Simulation summary

Gd2O3 in R-3m by DFT (r2SCAN) → energy of the lowest non-ferromagnetic order relative to the ferromagnetic state -4.7 meV per magnetic atom